At the M08-HX level, YInCu2Te4 (yttrium indium copper telluride) (P2/m) shows a lowest photon energy hν with α ≥ 10 μm⁻¹ of 3.205 eV, a R at 589 nm of 24.19 %, a 589 nm refractive index of 2.936, an optical constant k at λ = 589 nm of 0.000, a 193 nm refractive index of 2.580 and an optical constant k at λ = 193 nm of 2.145. According to SevenNet-l3i5 (machine-learned potential), Au2NiIn (I4/mmm) has a bulk modulus of 135 GPa. According to PBEsol+DMFT, CdVO3 (I4/mcm) has a long-time d-shell moment in the paramagnet (maximum over sites) of 0.510 μ_B, a maximum equal-time d-shell moment of 1.580 μ_B and a quasiparticle mass enhancement 1/Z of 1.800. At the PET-MAD-S 1.6 (machine-learned potential) level, ordered Ta0.5Nb0.5N (P3m1) shows a V/N of 13 Å³ per atom. According to DFT-r2SCAN, β-Zr (Im-3m) (remark: doubtful) has a mean nearest-neighbour distance of 3.102 Å. According to SCAN+rVV10, ordered Cd0.4Zn0.6Te (I-4m2) has a harmonic mean of the directional hole effective masses of 0.195 m_0. According to PET-OMAD-S (machine-learned potential), In2Sb5 (R-3m) has a formation enthalpy of 0.1 eV/atom. At the EAM (force field) level, AgCu intermetallic (P21/m) (+0.75% axial strain in the [001] direction) shows a V/N of 15 Å³ per atom. According to rVV10, In2Cu3 intermetallic (R-3m) (remark: doubtful: it relaxed to a cell whose proportions differ from the given one's by over 8%) has a density of states N(E) averaged over approximately EF ± 0.2 eV of 0.387 states/eV per atom. According to HSE06+D3, CBrN (R3m) (constrained to the CIN lattice) has a calculated lowest direct bandgap of 6.941 eV, a Hill-averaged shear modulus GH of 2.08 GPa, a Young's modulus (Voigt–Reuss–Hill average) of 4.84 GPa, a C11 of 2.42 GPa, a C12 of 0.30 GPa and a C13 of -0.76 GPa. According to DFT-HSE06, Pt2NiAl3 (P-4m2) has a density of states N(E) averaged over approximately EF ± 0.4 eV of 0.347 states/eV per atom. At the DFT-PBEsol level, V6GaIr (Pm-3) shows a density of states N(E) averaged over approximately EF ± 0.2 eV of 0.976 states/eV per atom. According to HSE12s, Ti2PSb (P63/mmc) (-2% uniaxial strain along [11-20]) has a density of states N(E) averaged over approximately EF ± 0.2 eV of 0.276 states/eV per atom, an energy difference ΔE with respect to the unstrained lattice of 3.244 meV atom⁻¹ and a stress along the uniaxial loading direction (positive for tension) of -3.031 GPa. At the PBEsol+SOC level, Y3FeIn5 intermetallic (P-62m) (remark: not the ground state) shows a total magnetic moment per atom of 0.2 μB/atom. According to DFT-PBEsol, AgC2N3 (Pnma) (remark: doubtful) has a conduction-band effective mass of 0.69 m_0. At the optB88-vdW level, Na2ScMnO4 (P2/m) (remark: doubtful: it includes the strain energy of another functional's geometry) shows a formation enthalpy of -2.7 eV/atom.